Computed values

Crystal, Symmetry, System, Functional, Remark, Result
tetragonal TiCr5In2, No. 115, -, PET-OMat-S (machine-learned potential), -, average volume per atom 15 Å³/atom
tetragonal SrAg4Ge3, No. 123, on the lattice of SrZn4Ge3, r²SCAN, -, calculated VBM–CBM gap 0.0 eV
Ba5Bi4, Cmce, -, r²SCAN, -, crystal density 6.458 g/cc; average nearest-neighbor distance ⟨d_NN⟩ 3.456 Å; cell length a 18.18 Å; b-axis lattice constant 9.260 Å; unit cell dimension c 9.305 Å; mean first-shell distance at the Bi site 3.521 Å
hexagonal CaZnSi, No. 194, -, GGA-PBEsol, -, D(E) averaged from about 0.2 eV below to about 0.2 eV above E_F 0.240 states/eV per atom
tetragonal RbIF, No. 139, -, PET-MAD-S 1.6 (machine-learned potential), -, C44 2.52 GPa; VRH Poisson's ratio 0.349
orthorhombic FeCo2Rh, No. 25, -, BLYP, not the ground state; doubtful: it includes the strain energy of another functional's geometry, heat of formation 0.1 eV per atom
monoclinic In3Ga2AlP6, No. 6, -, HSE06@PBE, -, calculated minimum vertical band gap 1.897 eV
tetragonal SrPd2GaAl, No. 119, -, BLYP, -, calculated VBM–CBM gap 0.0 eV
Hf2Ir3Ni4, C2/m, -, GGA-PBEsol, -, heat of formation -0.4 eV per atom
Fe3Ni, Immm, at 8 GPa, BLYP, -, D(E) averaged from about 0.2 eV below to about 0.2 eV above E_F 1.057 states/eV per atom; mean magnitude of the group velocity on the Fermi surface 2.674 10⁵ m/s; DOS spin polarization near E_F -40.05 %; maximum site-projected spin moment 2.517 Bohr magnetons
HfZrPdS6, P1, -2% biaxial strain in the (010) plane, rev-vdW-DF2, -, conduction-band effective mass 0.48 mₑ
rhombohedral Zr2Ti3Cr, No. 166, -, PET-OMat-S (machine-learned potential), -, average volume per atom 18 Å³/atom
monoclinic Hg2Pt2Ga, No. 15, -, vdW-DF2, doubtful: it includes the strain energy of another functional's geometry, ΔE (vs. Immm phase) -11.89 meV/atom
hexagonal ScAuSn, No. 194, -, GGA-PBEsol, -, heat of formation -0.7 eV per atom
triclinic Ir8Te5S7, No. 1, +1.2% biaxial strain in the (001) plane, PET-MAD-S 1.6 (machine-learned potential), -, E_strain 5.181 meV/atom; avg. in-plane stress (+ = tension) 3.491 GPa
tetragonal FeNiAg2, No. 99, -, GGA-PBEsol, -, heat of formation 0.2 eV per atom